First-principles data

[r2SCAN on r2SCAN+rVV10 geometries] hydroxylated monoclinic ZrO2(-111), with 4.5 bridging OH per nm², surface O atom (bonded to H and Zr, and to Si of the adsorbate; 0.1 Å above the adsorbate-free surface's top heavy atom) beside intact adsorbed SiH2I2, coverage 0.75 per nm² (remark: at best metastable, as a reacted form is lower; a bond of the surface opens): Bader charge of O (ground state) = -1.45 e, Bader charge of O (with the core hole, counting its charge) = -0.91 e
[r2SCAN] monoclinic HfO2, indium substitutional on hafnium adjacent to a carbon substitutional on oxygen, O site (3 × Hf, 2.04–2.14 Å), q = +3: Bader charge of O (one atom 3.7 Å from the defect's centre) = -1.30 e, Bader charge of Hf (one atom 3.9 Å from the defect's centre) = 2.64 e, Bader charge of O (one atom 5.4 Å from the defect's centre) = -1.32 e